| Crystal | Space group | System | Functional | WF [eV] |
|---|---|---|---|---|
| SnZrScC(11-20) | P-6m2 | 5.0 Å thick layer | r2SCAN+D3(BJ)-ATM | 3.2 |